Task: estimate the r2SCAN result for B in place of Si at the Σ = 5 (310) symmetric tilt grain boundary (tilt axis [001]) in fluorite NiSi2 (one solute atom per 0.92 nm²) (remark: not checked against measurements).
Answer: ΔE_seg for the lowest-energy segregation site, bulk NiSi2 substitutional reference (negative = attractive) -0.98 eV